Calculated properties

clean Si(001)-2×1 with rebonded SB steps, reaction C2H4(g) → C2H4* (addition to dangling bonds; one C atom bonds to each site) at two neighbouring rebonded atoms at a step's foot (bare Si and bare Si), 4.73 nm² cell; HSE06-D3(BJ)//r2SCAN+rVV10 (remark: not checked against measurements; the steps were kept buckled, though a level form with spins is lower in some methods); adsorption energy before reaction (negative if bound): -0.88 eV